MoCrSb4 in P2/m (-0.5% biaxial strain in the (001) plane) was studied in PET-OMat-S (machine-learned potential), where its volume equals 23 Å³/atom.
W4Se5Te3 in Cm was studied in SevenNet-0+D3(BJ) (machine-learned potential), where its formation energy equals -0.5 eV/atom.